DFT results

HSE06 ΔSCF on r2SCAN+rVV10 geometries run on fluorine-passivated anatase TiO2(101), 5.2 terminal + 5.2 bridging F per nm², surface Ti atom (bonded to 2 F and 3 O, and to 2 O of the adsorbate; 1.0 Å below the adsorbate-free surface's top heavy atom) beside intact adsorbed acetylacetone (enol), surface coverage 0.86 nm⁻² (remark: its lab check passed, but had no case like this; its calibration, in a metal, may not carry over; a bond of the surface opens; less sure, as electrons probably drifted into a level that the hole pulls down; functionals disagree widely; less sure for a transition metal in a compound) finished: E_B(Ti 2p3/2) (adsorbate-free surface E_vac = 0, calibrated to one experimental line) = 466.38 eV
PBEsol on r2SCAN geometries run on substitutional zinc on an tungsten site in a-WSi2, averaged over sites (remark: not checked against measurements; a learned potential made the glass; sites were chosen for an easy hop of the host's atom) finished: hopping barrier to a neighbouring vacant W site = 0.64 eV
ωB97M-V/SMD//B3LYP-D4 run on hydrolytic cleavage of the zinc–tellurium bond of the ZnTe model compound Zn(OH)(H2O)2-TeH by H2O in an aqueous medium, hydrolytic cleavage in neat water with 3 additional explicit waters (remark: this method missed its lab check; the change with temperature is unreliable; the vibrations don't confirm a saddle; the metal has fewer neighbors than in many solids, so may react far more easily than its film; the metal may hold too few waters; ωB97M-V's barriers on metals are below measured ones) finished: activation free energy at 80 °C (largest rise from the reactants or any earlier minimum) = 54.1 kJ mol⁻¹, per-bond log10 TST rate (rate in s⁻¹) in water alone at T = 80 °C = 4.9, activation free energy at 160 °C (largest rise from the reactants or any earlier minimum) = 70.1 kJ mol⁻¹, per-bond log10 TST rate (rate in s⁻¹) in water alone at T = 160 °C = 4.5
r2SCAN-D4//ωB97X-D3(BJ) run on gas-phase ion-pair formation e⁻ + La(NH2)(NMe2)2 → La(NH2)(NMe2)⁺ + NMe2⁻ + e⁻ (remark: not checked against measurements) finished: 0 K thermochemical limit for the reaction = 7.51 eV
r2SCAN with semicore states run on amorphous In-Ga-Zn oxide (In:Ga:Zn = 3:2:1), O atom (bonded to 1 In and 3 Zn at 1.93 to 2.08 Å), defect-free, quenched sample 3 (remark: such values missed their lab check; a learned potential made the glass; the sign means little, as η is near 1) finished: C_Q (e²qQ/h) of ¹⁷O = 2.50 MHz
rev-vdW-DF2//r2SCAN+rVV10 run on H-covered InN(000-1), reaction In(CH3)3(g) + H* → In(CH3)2* + CH4(g) (exchange with a surface group; the molecule's C atom bonds to the surface group's H atom, and the rest of the molecule stays on the surface) at a surface N atom, H on three top atoms in four, 1.30 nm² cell (remark: not checked against measurements) finished: E_a from the adsorbed state = 1.29 eV, relative energy of the transition state (zero = separated reactants) = -0.22 eV, activation energy of the reverse reaction starting from the adsorbed products = 0.61 eV
ωB97X-D3(BJ) run on the product complex of the gas-phase protolysis Hf(N(CH3)2)4 + HCOOH → Hf(N(CH3)2)3(HCOO) + HN(CH3)2, singlet finished: hydrogen–nitrogen distance for the bond that the reaction forms = 1.02 Å, H-N Mayer bond order (bond formed by the reaction) = 0.94
HSE06 on r2SCAN+rVV10 geometries run on Sc/P-codoped HfO2 in the antipolar Pbca phase, 3.12 cation% Sc and 3.12 cation% P, zero stress, one Hf30ScPO64 special quasirandom structure (SQS) (remark: not checked against measurements) finished: HOMO offset relative to the polar orthorhombic Pca2_1 phase, with levels aligned at the anions = -0.01 eV, conduction band edge relative to that of the polar Pca21 phase, with levels aligned at the anions = -0.16 eV
r2SCAN+rVV10//rev-vdW-DF2 run on the reaction NiCp(NO)* + H* → Ni(NO)* + CpH* on Al-terminated Ni2Al3(10-11) (remark: this method puts whole depositions too far uphill; a ligand is bound by another atom than usual) finished: ΔE of reaction with adsorbates at infinite separation = -0.32 eV
r²SCAN run on amorphous mixed oxide of indium, gallium and zinc in the atomic proportions 1:1:2, O atom (bonded to 1 In and 2 Ga; 3.55 Å from the defect) at interstitial H (charge -1; as a hydroxyl; nearest metals Zn at 2.4 Å, Zn at 2.5 Å, Zn at 2.5 Å, Ga at 2.5 Å and Zn at 2.9 Å) (remark: not checked against measurements; a learned potential made the glass; it may ionize in a larger cell; metals trap two of the electrons, and in HSE06 such forms are almost never as stable as charge +1; without the cell's charged background, about 0.2 eV higher per unit of positive charge; with the core hole its sign may differ) finished: O 1s binding energy shift without final-state effects, relative to the O average in the defect-free film = 0.54 eV, initial-state O 1s core-level shift (CLS) from the same atom's binding energy in the pristine structure = 0.08 eV
r2SCAN+rVV10 on rev-vdW-DF2 geometries run on pristine (100) face of TiN, ordered monolayer of the phosphonic acid C18H39O3P (R-PO(OH)2 → RPO3H* + ½ H2, R = octadecyl), Γ = 3.2 molecules nm⁻², 2/cell (remark: this kind of calculation missed its lab check; such changes were mostly too negative) finished: WF shift vs. uncoated substrate = 0.45 eV
harmonic transition-state theory on optB88-vdW//rev-vdW-DF2 run on reaction (CH3)2NNH2* → N(CH3)2* + NH2* on Ru(0001) precovered with 1.3 hfac per nm², 1.59 nm² cell, hfac: hexafluoroacetylacetonate (remark: the same calculation in rev-vdW-DF2 missed its lab check on clean surfaces' barriers; may be too fast, as any rise to the separated fragments isn't counted) finished: log10 k_fwd (s⁻¹) at 200 °C = 9.2, log10 k_fwd (s⁻¹) at 300 °C = 9.9, log10 k_fwd (s⁻¹) at 400 °C = 10.5
r2SCAN+rVV10 run on β-Si3N4 (0001) surface with NH2 and NH densities of 6.0 and 6.0 nm⁻², respectively, reaction N-H* + MnCp2 → N-Mn(C5H5)* + CpH (first ligand exchange), periodic surface cell, 1.50 nm² finished: d(H–C) at the TS (bond formed) = 1.27 Å, d(Mn–N) at the TS (bond formed) = 2.04 Å, R(N-H) in the transition-state geometry, bond broken = 1.56 Å, TS bond length r(Mn–C), shortest of 5 bonds broken in the reaction = 2.45 Å, length of the longest of 5 scissile Mn–C bonds in the TS geometry = 3.67 Å, lower limit of the transition-state imaginary frequency = 684 1/cm
DD-r2SCAN run on rock-salt magnesium oxide, B at the Mg position, spin state with total moment 1 μB for defect charge 0 and 0 μB for defect charge -1 finished: generalised configuration coordinate offset ΔQ between the 0 and -1 charge states = 4.23 amu^½ Å, maximum atomic displacement between charge states 0 and -1 = 0.66 Å
ωB97X-D3(BJ) run on transition state of the gas-phase abstraction Cu(iPr-amd) + Cl → Cu(CH3CH(CH3)NC(CH2)NCH(CH3)CH3) + HCl, doublet path; iPr-amd: N,N'-diisopropylacetamidinate finished: unsigned imaginary frequency ν_i = 1077 1/cm, carbon–chlorine interatomic distance for the additional bond joining the reactants = 2.83 Å, Mayer bond order of the extra carbon–chlorine bond connecting the two reactant fragments = 0.13, Σq_Hirshfeld (atoms of reactant 1) = 0.19 e, fragment spin population of reactant 1 = 0.60
r²SCAN run on hafnium oxide (HfO2) in #29, Si at the Hf position next to Y at the Hf position, minimum-energy configuration at every charge state (remark: the pair may not be bound; not checked against measurements) finished: relaxation volume ΔV_rel of the -3 charge state, Fermi energy at the valence band edge = 16.3 Å³, trace of the relaxation volume tensor for q = -3, E_F at the CBM = 11.0 Å³, linear strain dependence of the formation energy under in-plane biaxial tension on (001), defect charge -3, Fermi level pinned at the valence band edge = -364 meV/%, slope of defect formation energy vs. tensile strain, uniaxial stress along [100], charge -3, Fermi level at the valence band edge = -65 meV/%
PBEsol on rescaled r2SCAN geometries run on cobalt monosilicide (CoSi) in #198, iodine trapped by the cobalt vacancy, 6 Co and 7 Si neighbouring I, after migration of one Si from its own sublattice to that of Co (remark: not checked against measurements; the small cell strains the interstitial, raising its energy) finished: binding energy of interstitial iodine to the vacancy excluding ZPE (positive for attraction) = 3.72 eV, I–vacancy binding energy (relative to interstitial I, positive for attraction, with r2SCAN ZPE correction) = 3.71 eV
DD-r2SCAN run on germanium-I, substitutional As next to substitutional C, spin state with total moment 0 μB for defect charge +1 and 1 μB for defect charge 0 (remark: a lower electronic state was found; the pair isn't bound at some charges; such values missed their lab check) finished: relaxation energy in charge state +1, from the equilibrium geometry of charge state 0 = 0.58 eV
LAK on r2SCAN geometries run on amorphous In-Zn oxide (In:Zn = 2:1), Zn atom (bonded to 4 O at 1.94 to 2.04 Å), defect-free, quenched sample 4 (remark: such values missed their lab check; a learned potential made the glass) finished: ⁶⁷Zn NMR quadrupolar coupling parameter C_Q = 23.1 MHz
harmonic transition-state theory on RPBE//rev-vdW-DF2 run on Hf(NH3)Br4* → Hf(HBr)(NH2)Br3* on Hf/N-terminated HfN(100) finished: log10 k_fwd (s⁻¹) at 200 °C = -2.5, log10 k_fwd (s⁻¹) at 300 °C = 0.2, log10 k_fwd (s⁻¹) at 400 °C = 2.1, log₁₀ of the backward rate constant k_b (s⁻¹) at 300 °C = 11.7
r²SCAN run on Ta2AlC in P63/mmc, Os migration by the interstitial mechanism (remark: not checked against measurements) finished: migration energy in the (001) plane = 0.65 eV, upper bound on the migration barrier for three-dimensional diffusion = 7.14 eV, transition-state solution energy of Os, highest saddle, vs. elemental bulk Os = 2.29 eV
harmonic transition-state theory on rev-vdW-DF2 run on HCl* to Cl* + H* step over Si-terminated Mo3Si(110) pre-covered by N at 11.8 per nm², cell cross-section 1.35 nm^2 (remark: this method missed its lab check on clean surfaces' barriers; the surface itself rearranges; the layer rearranges into a higher form than its reference, and a lower one may exist; the layer has a lower arrangement that the search missed; counts from the reactant's rearranged layer; the top may be too high, as its layer is in a higher form than the reactant's; may include a further rebuilding of the surface; the barrier may be far too high, as the top wasn't joined to the reactant; no saddle, as the path falls straight to the products) finished: log10 of the site-normalized backward rate constant in s⁻¹ at unit coverages, 300 °C = -15.9
RPBE//rev-vdW-DF2 run on CoCl2* → CoCl* + Cl* on Al/Co-terminated CoAl(110) with 3.3 preadsorbed CH3CH(CH2)CH3 per nm², cell cross-section 0.91 nm^2 (remark: this method puts whole depositions too far uphill) finished: ΔE of reaction with adsorbates at infinite separation = -1.22 eV
r2SCAN on HSE06 geometries run on wurtzite gallium nitride, Cd at the Ga position next to Fe at the Ga position, q = 0, S = 2, approximate C1 symmetry finished: total spin population on the Cd atoms = 0.00 electrons, total spin population on the Fe atoms = 3.53 electrons, total spin population on the Ga atoms = 0.13 electrons, total spin population on the N atoms = 0.34 electrons
harmonic transition-state theory on rev-vdW-DF2 run on reaction Ti(CH3)2Cp2* → Ti(CH2)(CH3)Cp2* + H* on Si/Ti-terminated Ti5Si3(0001) (remark: this method missed its lab check on barriers; a bond is so stretched that an adsorbate may be little more than its pieces; the program warned about an electronic state; an adsorbate's ring lies on the surface, and has nearly left its metal; only an estimate, as no saddle converged) finished: log10 of the site-normalized backward rate constant in s⁻¹ at unit coverages, 300 °C = -8.8
PBEsol run on O diffusion along the coincidence interface of Cu(111) with Al-terminated α-Al2O3(0001), coincidence-site match of 13:4 surface cells, θ = 13.9°, Al2O3 strain -4.2%, -4.2% (remark: the same calculation in r2SCAN missed its lab check; an idealized interface; the cell's two interfaces act on each other across the thin layer) finished: substitutional O energy relative to the most stable O site there = 0.53 eV, energy of interstitial O above the most favourable O configuration there = 0.00 eV
r2SCAN ΔSCF run on w-aluminum nitride, Li at the Al position next to Si at the Al position, charge -1, atom: N with 1 Si at 1.70 Å, 2 Al at 1.86 to 1.87 Å and 1 Li at 2.10 Å, 1.7 Å from the defect (remark: such values missed their lab check) finished: E_B(N 1s) − E_B(N 1s, perfect crystal) = -0.72 eV, initial-state term of ΔE_B(N 1s) (defective minus perfect crystal) = -0.75 eV, screening contribution to the N 1s binding-energy shift with respect to the pristine crystal = 0.03 eV
LAK on r2SCAN geometries run on InGaZnO4 in a low-density amorphous state at 4.75 g/cm³, Zn atom (neighbours O at 1.89, 1.95 and 2.23 Å; nearest metal Zn at 2.74 Å; 4.93 Å from the defect) at an O vacancy holding one H (charge 0; as H on metal; the missing O was bonded to 1 In and 3 Zn; nearest metals Zn at 1.8 Å, Zn at 1.9 Å, In at 2.1 Å, Zn at 2.3 Å and Zn at 3.4 Å) (remark: a learned potential made the glass; this form is never the stable one in HSE06) finished: spin-up minus spin-down s-electron count in the atomic PAW sphere = 0.037 electrons, spin-up minus spin-down p occupancy of the atom's PAW sphere = 0.040 electrons, l = 2 spin population in the atom's PAW augmentation sphere = 0.018 electrons
PBEsol run on Σ9 (221)[1-10] STGB in fcc Au, loaded normal to the GB at 0 K, lateral dimensions fixed, 76-site bicrystal, minimum width 5.8 Å, GB spacing 13 Å, 450 eV cutoff, strain relative to the clean bicrystal length, tension positive finished: σ_n at ε = 16.5% = 13.8 GPa, σ_n at ε = 17.25% = 14.0 GPa
HSE06 ΔSCF run on SiO2 on polar Al0.25Ga0.75N surfaces, O atom (bonded to 1 Si at 1.58 Å and 1 Ga at 1.80 Å with an angle of 124°; 3.1 Å from the defect's centre; 1.4 Å into the amorphous SiO2 from the interface at the N face (000-1) of Al0.25Ga0.75N) at an N dangling bond (backed by two Ga and one Al) with O in place of the N (charge 0; 1.1 Å into the Al0.25Ga0.75N from the interface at the N face (000-1) of Al0.25Ga0.75N) in a stack (remark: atoms' shifts narrowly missed their lab check; one small model of the interface) finished: O 1s core-level shift relative to the same atom in the defect-free structure = -0.10 eV
r²SCAN run on zinc-blende GaSb in F-43m, F migration by the interstitial mechanism, path: the lowest for long-range travel, charge -1 (remark: not checked against measurements) finished: ΔP_min, lowest principal value of the transition-state elastic dipole tensor less the orientational average of the ground-state one (P > 0 for expansion) = -3.9 eV, intermediate principal value of the saddle-point elastic dipole tensor relative to the orientation-averaged ground state (positive = expansive) = 2.4 eV, maximum eigenvalue of the elastic dipole difference P_saddle − ⟨P_gs⟩, with ⟨ ⟩ the average over orientations (positive = expansive) = 2.4 eV
transition-state theory on r2SCAN+rVV10 run on pristine Al(111) surface, reaction W(CO)5* → W(CO)4* + CO* (further dissociation; following W(CO)6 → W(CO)5* + CO*; the grafted W is bonded to three Al of the surface), periodic surface cell, 1.10 nm² (remark: not checked against measurements) finished: log10 k (k in s⁻¹) at 100 °C = 5.7, log10 k (k in s⁻¹) at 200 °C = 7.3, log10 k (k in s⁻¹) at 300 °C = 8.3, log10 k (k in s⁻¹) at 400 °C = 9.0